- elementary step Al(C2H5)Cl2* → Al(C2H5)Cl* + Cl* on D0₂₃-type ZrAl3(110) with Al termination: rev-vdW-DF2 Al-Cl bond length in the transition state (breaking bond) 3.14 Å, magnitude of the imaginary vibrational wavenumber at the saddle point, slab kept rigid 68 cm⁻¹, net Bader charge of the adsorbate at the transition state -1.29 e, zero-point energy correction to the forward activation energy -0.01 eV